Computed values

ωB97M-V//ωB97X-D3(BJ) predicts that the gas-phase oxidative addition Ru(chd)(CO)2 + SiH2Cl2 → Ru(SiH2Cl)(chd)Cl(CO)2 (chd: 1,3-cyclohexadiene) (remark: this method missed its lab check on transition metals' reaction enthalpies) has a heat of reaction ΔH at 298 K of -62.3 kJ/mol, a reaction Gibbs energy ΔrG at 100 °C and 1 bar of 3.5 kJ/mol, a reaction Gibbs energy ΔrG at 200 °C and 1 bar of 21.5 kJ/mol, a reaction Gibbs energy ΔrG at 300 °C and 1 bar of 39.3 kJ/mol and a reaction Gibbs energy ΔrG at 400 °C and 1 bar of 57.0 kJ/mol. CCSD(T)//ωB97X-D3(BJ) gives the abstraction reaction SiH3N(CH3)2 + NH2 → SiH2N(CH3)2 + NH3 in the gas phase a heat of reaction ΔH at 298 K of -73.3 kJ/mol. r2SCAN-D4//PBE0-D3(BJ) predicts that the gas-phase reaction AlI3 + H2S → AlI2(SH) + HI (remark: not checked against measurements) has a heat of reaction at 298 K (ΔH, negative if exothermic) of 29.7 kJ/mol. ωB97M-V//ωB97X-D3(BJ) predicts that the gas-phase reaction HfCpCl3 + Si(OH)3(Si(OH)3) → Hf(Si(OH)3)CpCl2 + SiCl(OH)3 (second reactant: a molecular model of an oxygen vacancy, which is an Si-Si bond; surface modeled: silica) (remark: not checked against measurements) has a heat of reaction ΔH at 298 K of 71.6 kJ/mol, a reaction Gibbs energy ΔrG at 100 °C and 1 bar of 71.4 kJ/mol, a reaction Gibbs energy ΔrG at 200 °C and 1 bar of 71.8 kJ/mol, a reaction Gibbs energy ΔrG at 300 °C and 1 bar of 72.3 kJ/mol and a reaction Gibbs energy ΔrG at 400 °C and 1 bar of 72.8 kJ/mol.